DFT results

Formula, Case, Theory, Remark, Binding energy Eb of the oxygen 1s level with respect to the vacuum level of the surface without adsorbates (calibrated to one measured line) [eV], O 1s BE shift from the substrate signal [eV]
α-cristobalite SiO₂(101) surface with 4.9 single silanol groups per nm², "O atom (in C4H10GaO3; bonded to 2 O) of the adsorbed product of the step O-GaEt2* + O3 → O-GaEt(OOOEt)* (earlier: GaEt3 binds at O-H and loses Et as C2H6), coverage 0.61 per nm²", HSE06 ΔSCF on r2SCAN+rVV10 geometries, "its lab check passed, but had no case like this; the product may have lower forms; less sure, as electrons probably drifted into a level that the hole pulls down", 540.02, 2.07
"HfO₂(1̄11) (monoclinic, clean surface)", "surface O atom (bonded to 2 Hf, and to C of the adsorbate; 0.1 Å above the adsorbate-free surface's top heavy atom) beside intact adsorbed CoCp(CO)2, coverage 0.76 per nm²", PBEsol ΔSCF on r2SCAN+rVV10 geometries, "its lab check passed, but had no case like this", 536.75, 1.10